(101) facet of SiO2 (α-cristobalite) terminated by NH2 at an areal density of 4.9 nm⁻², band of the antisymmetric N-H stretch of NH2 bonded to Si (2 modes per cell) at the reacting site after the step N-H* + HfCl4 → N-HfCl3* + HCl, 1.6 nm² cell
functional: rev-vdW-DF2
remark: not checked against measurements; one of several forms of this termination; the product may have lower forms
infrared intensity (per cell, field normal to the surface): 4.6 km/mol